DFT results

crystal, symmetry, case, method, result
AsCa2Rh3, R-3m, biaxially strained by -0.5% in the (0001) plane, r²SCAN, "density of states within about 0.2 eV of the Fermi level 0.476 states/eV per atom; energy relative to the unstrained cell 0.586 meV/atom; mean in-plane stress, positive in tension -1.132 GPa"
CuMoNi2, P4/mmm, -, WC, density of states within about 0.2 eV of the Fermi level 0.718 states/eV per atom
Au2MoTi5, P-4m2, -, HSE, density of states within about 0.2 eV of the Fermi level 0.571 states/eV per atom
Ca2PdNiZn, Imm2, at 20 GPa, GGA-PBEsol, density of states within about 0.2 eV of the Fermi level 0.442 states/eV per atom
BiO2Sc2, I4/mmm, with the lattice vectors of Y2BiO2, GGA-PBEsol, density of states within about 0.2 eV of the Fermi level 0.153 states/eV per atom
GaIr3V2, P4/mmm, -, GGA-PBEsol, density of states within about 0.2 eV of the Fermi level 0.796 states/eV per atom; shear modulus (Hill average) 127.8 GPa; Young's modulus (Hill average) 332.6 GPa; elastic constant C11 519.0 GPa; elastic constant C12 125.8 GPa; elastic constant C13 207.9 GPa
Al7Ru, P4/mmm, -, GGA-PBEsol, density of states within about 0.2 eV of the Fermi level 0.403 states/eV per atom
Au3Si, I4/mcm, -, r²SCAN, density of states within about 0.2 eV of the Fermi level 0.405 states/eV per atom